1. orthorhombic InAgSe$_{2}$: HSE calculated band gap 1.07 eV [measured: InAgSe2 (chalcopyrite, I-42d): band gap = 1.24 eV (300 K)]